According to PBEsol ΔSCF on r2SCAN+rVV10 geometries, a surface Ta atom (bonded to 5 N, and to C of the adsorbate; 0.3 Å below the adsorbate-free surface's top heavy atom; one of 2 alike) beside intact adsorbed Mo(CO)6 on bare cubic TaN(100), distorted (coverage 0.65 per nm²) (remark: its lab check passed, but had no case like this; the thin slab distorts; the surface is metastable, as it has a lower form; the slab is probably too thin, so it may be 0.4 eV off) has a ΔBE(Ta 4f7/2) vs. the substrate peak of -0.55 eV.